DFT results

Task: estimate the ωB97M-V//r2SCAN+rVV10 result for the reaction O-H* + Mo(NtBu)2(NMe2)2 → O-Mo(NtBu)2(NMe2)* + HNMe2 (Mo(NtBu)2(NMe2)2 = bis(tert-butylimido)bis(dimethylamido)molybdenum) at a full inhibitor layer of acetic acid (bound by AcOH + OH* → C2H3O2* + H2O; 3.4 per nm²) on amorphous SiO2 surface bearing 4.1 OH groups per nm² (1.45 nm² cell) (remark: not checked against measurements; an unconfirmed saddle; one patch of a glass that a learned potential made; the slab has a lower form).
Answer: energy of the transition state with respect to the separated reactants -0.30 eV and activation energy from the adsorbed state 0.67 eV

Task: estimate the HSE06-D3(BJ)//r2SCAN+rVV10 result for the reaction [C6H6N]* + MoOF4 → F* + [C6H6N]MoOF3 at a full inhibitor layer of aniline (bound by aniline + OH* → C6H6N* + H2O; 4.5 per nm²) on amorphous Al2O3 surface bearing 7.2 OH groups per nm² (1.11 nm² cell) (remark: not checked against measurements; from a constrained structure, not a true saddle; one patch of a glass that a learned potential made; the slab has a lower form; the top may be a constrained point on the way into the layer).
Answer: energy of the transition state with respect to the separated reactants 0.47 eV

Q: What does optB88-vdW//r2SCAN+rVV10 give for the reaction Hf(NMe2)4 → C8H23HfN4* + H* (by C-H scission; Hf(NMe2)4 = tetrakis(dimethylamido)hafnium) at a full inhibitor layer of butyl(dimethylamino)dimethylsilane (bound by SiMe2(nBu)(NMe2) → SiC8H20N* + ½ H2; 2.0 per nm²), less one molecule per cell, on pristine W(110) (1.48 nm² cell) (remark: not checked against measurements)?
A: The energy of the transition state with respect to the separated reactants is -0.13 eV, the activation energy from the adsorbed state is 0.91 eV and the shift of the transition-state energy by the inhibitor, inhibited less uninhibited surface, each at its best site is 2.80 eV.

Task: estimate the optB88-vdW//r2SCAN+rVV10 result for the reaction N-H* + WCl5 → N-WCl4* + HCl on amorphous Si3N4 with 4.3 NH2 and 4.3 NH per 100 Å² of surface (1.16 nm² cell) (remark: r2SCAN+rVV10 missed its lab check on barriers; its edge-sharing tetrahedra may be unusually reactive; one patch of a glass that a learned potential made; other bonds change too; the slab has a lower form).
Answer: energy of the transition state with respect to the separated reactants -1.49 eV

Task: estimate the rev-vdW-DF2//r2SCAN+rVV10 result for the reaction Ru(EtCp)(NC4H4) → Ru(EtCp)* + NC4H4* (Ru(EtCp)(NC4H4) = (ethylcyclopentadienyl)(pyrrolyl)ruthenium) at a full inhibitor layer of bis(dimethylamino)dimethylsilane (bound by SiMe2(NMe2)2 → SiC6H17N2* + ½ H2; 1.9 per nm²) on pristine Ru(0001) (1.57 nm² cell) (remark: not checked against measurements; the inhibitors move aside, over an unknown barrier; the top may be a constrained point on the way into the layer).
Answer: energy of the transition state with respect to the separated reactants 1.10 eV and shift of the transition-state energy by the inhibitor, inhibited less uninhibited surface, each at its best site 4.27 eV